[ωB97M-V//ωB97X-D3(BJ)] the gas-phase dissociative electron attachment e⁻ + PtO(OH)2 → PtO(OH)⁻ + OH (remark: not checked against measurements): thermodynamic threshold energy at 0 K = -0.69 eV
[r2SCAN-D4//ωB97X-D3(BJ)] reaction SiOClBr(g) + e⁻ → SiOBr⁺(g) + Cl(g) + 2e⁻ (remark: not checked against measurements): thermodynamic threshold energy at 0 K = 13.35 eV
[B2GP-PLYP-D3(BJ)//ωB97X-D3(BJ)] gas-phase dissociative electron attachment e⁻ + Ge(NHMe)(NEtMe) → Ge(NEtMe) + NHMe⁻ (remark: not checked against measurements): thermodynamic threshold energy at 0 K = 2.94 eV
[ωB97M-V//ωB97X-D3(BJ)] gas-phase ion-pair formation e⁻ + InMe(NEtMe) → InMe⁻ + NEtMe⁺ (rearranged) + e⁻ (remark: not checked against measurements): thermodynamic threshold energy at 0 K = 6.12 eV
[CCSD(T)//ωB97X-D3(BJ)] gas-phase dissociative ionization e⁻ + Si(allyl)F3 → Si(allyl)F2 + F⁺ + 2 e⁻ (remark: not checked against measurements): thermodynamic threshold energy at 0 K = 24.21 eV
[r2SCAN-D4//ωB97X-D3(BJ)] ion-pair production in the gas phase (e + Co(O)H → CoH⁺ + O⁻ + e) (remark: not checked against measurements): thermodynamic threshold energy at 0 K = 11.12 eV
[B2GP-PLYP-D3(BJ)//ωB97X-D3(BJ)] gas-phase dissociative ionization e⁻ + TiCp(OMe)3 → TiCp(OMe)2⁺ + OCH3 + 2 e⁻ (remark: not checked against measurements): thermodynamic threshold energy at 0 K = 9.88 eV
[PBE0-D3(BJ)//ωB97X-D3(BJ)] gas-phase dissociative electron attachment e⁻ + Ga(MeCp)Me2 → Ga(MeCp)Me⁻ (rearranged) + CH3 (remark: not checked against measurements): thermodynamic threshold energy at 0 K = 1.54 eV
[B2GP-PLYP-D3(BJ)//ωB97X-D3(BJ)] gas-phase I⁺ formation via e⁻ + OsI → Os + I⁺ + 2e⁻ (remark: not checked against measurements; includes a large, rough spin-orbit shift): thermodynamic threshold energy at 0 K = 12.68 eV
[PBE0-D3(BJ)//ωB97X-D3(BJ)] reaction ZnF(NH₂)(g) + e⁻ → Zn(NH₂)⁺(g) + F(g) + 2e⁻ (remark: not checked against measurements): thermodynamic threshold energy at 0 K = 13.24 eV
[r2SCAN-D4//ωB97X-D3(BJ)] gas-phase ion-pair formation e⁻ + SiH3(nBu) → SiH2(nBu)⁺ + H⁻ + e⁻ (remark: not checked against measurements): thermodynamic threshold energy at 0 K = 9.80 eV
[r2SCAN-D4//ωB97X-D3(BJ)] gas-phase dissociative ionization e⁻ + Al(OMe) → Al + OCH3⁺ (rearranged) + 2 e⁻ (remark: not checked against measurements): thermodynamic threshold energy at 0 K = 12.24 eV
[B2GP-PLYP-D3(BJ)//ωB97X-D3(BJ)] gas-phase dissociative attachment (e + Ni(CO)₃(PF₃) → CO + Ni(CO)₂(PF₃)⁻) (remark: not checked against measurements): thermodynamic threshold energy at 0 K = 0.46 eV
[r2SCAN-D4//ωB97X-D3(BJ)] gas-phase dissociative electron attachment e⁻ + SiH2(OEt)2 → SiH(OEt)2 + H⁻ (remark: not checked against measurements): thermodynamic threshold energy at 0 K = 3.14 eV
[ωB97M-V//ωB97X-D3(BJ)] gas-phase negative ion formation via e⁻ + WHCl₃ → WHCl₂⁻ + Cl (remark: not checked against measurements): thermodynamic threshold energy at 0 K = 2.49 eV
[PBE0-D3(BJ)//ωB97X-D3(BJ)] the gas-phase dissociative ionization e⁻ + [AlH3]2 → AlH3⁺ + AlH3 + 2 e⁻ (remark: not checked against measurements): thermodynamic threshold energy at 0 K = 11.76 eV
[r2SCAN-D4//ωB97X-D3(BJ)] the gas-phase dissociative ionization e⁻ + AgCl(CNMe) → AgCl⁺ + CNMe + 2 e⁻, CNMe: methyl isocyanide (remark: not checked against measurements): thermodynamic threshold energy at 0 K = 11.83 eV
[r2SCAN-D4//ωB97X-D3(BJ)] gas-phase dissociative ionization e⁻ + MoCl5(NMe3) → MoCl5 + NMe3⁺ + 2 e⁻ (remark: not checked against measurements): thermodynamic threshold energy at 0 K = 8.30 eV
[B2GP-PLYP-D3(BJ)//ωB97X-D3(BJ)] the gas-phase ion-pair formation e⁻ + CoO(OH) → Co(OH)⁺ + O⁻ + e⁻ (remark: not checked against measurements): thermodynamic threshold energy at 0 K = 11.22 eV
[PBE0-D3(BJ)//ωB97X-D3(BJ)] gas-phase dissociative electron attachment e⁻ + MoO2Cl(OtBu) → MoO2(OtBu) + Cl⁻ (remark: not checked against measurements): thermodynamic threshold energy at 0 K = 0.79 eV
[r2SCAN-D4//ωB97X-D3(BJ)] the gas-phase dissociative electron attachment e⁻ + MgCl(OH) → MgCl⁻ + OH (remark: not checked against measurements): thermodynamic threshold energy at 0 K = 3.06 eV
[ωB97M-V//ωB97X-D3(BJ)] gas-phase dissociative ionization e⁻ + SiMe3(OtBu) → SiMe2(OtBu) + CH3⁺ + 2 e⁻ (remark: not checked against measurements): thermodynamic threshold energy at 0 K = 13.78 eV
[PBE0-D3(BJ)//ωB97X-D3(BJ)] the gas-phase dissociative ionization e⁻ + LaI3 → LaI2 + I⁺ + 2 e⁻ (remark: not checked against measurements; includes a large, rough spin-orbit shift): thermodynamic threshold energy at 0 K = 14.23 eV
[PBE0-D3(BJ)//ωB97X-D3(BJ)] gas-phase ion-pair formation e⁻ + Ga(CH2tBu)Cl2 → GaCl2⁻ + CH2tBu⁺ (rearranged) + e⁻ (remark: not checked against measurements): thermodynamic threshold energy at 0 K = 6.48 eV